HSE06 on r2SCAN geometries run on reduced-density amorphous InGaZnO4 (ρ = 5.24 g cm⁻³), O atom (bonded to 2 Ga and 1 Zn; 3.32 Å from the defect) at an O vacancy (charge +2; the missing O was bonded to 2 In and 1 Zn; nearest metals In at 2.0 Å, In at 2.1 Å, Zn at 2.3 Å, Ga at 3.1 Å and Zn at 3.2 Å) (remark: such values missed their lab check; a learned potential made the glass; includes a lasting rearrangement of the glass) finished: quadrupole coupling C_Q of ¹⁷O = 5.06 MHz